Within DFT-HSE06, Sr2FeAlO6 [P4/mmm] is found to have a density of states N(E) averaged over approximately E_F ± 0.4 eV of 0.149 states/eV per atom, a spin polarization P close to the Fermi level of -50.48 % and a maximum site-projected spin moment of 3.155 Bohr magnetons.
Within DFT-r2SCAN, a neutral nitrogen monovacancy (next to 6 Zr) in Zr4Ti3N7 [P-1] (28-atom simulation cell) is found to have a density of states N(E) averaged over approximately E_F ± 0.4 eV of 0.392 states/eV per atom.
A neutral Pd vacancy in FePd2Ni5 [I4/mmm] (32-atom cell) was studied in DFT-HSE06 (remark: doubtful: the run may have ended in a false, metastable or unconverged electronic or spin state), where its density of states N(E) averaged over approximately E_F ± 0.4 eV equals 0.308 states/eV per atom, its spin polarization P close to the Fermi level equals -29.06 %, its net spin magnetization integrated over the cell equals 32.32 Bohr magnetons and its maximum site-projected spin moment equals 3.493 Bohr magnetons.
Within DFT-HSE06, Sr2Ag4GaSn3 [C222] is found to have a density of states N(E) averaged over approximately E_F ± 0.4 eV of 0.396 states/eV per atom.